Simulation summary

At the r2SCAN level, interstitially incorporated H close to where an amorphous Al2O3 film meets bixbyite-phase In2O3(001) (on the a-Al2O3 side, 0.6 Å from interface 2, bonds: 1 O at charge +1, 2 Al at charge -1) (remark: one site in one model; shallow levels aren't counted) shows a thermodynamically stable charge state for all Fermi levels in the gap of bixbyite In2O3 of 1 e.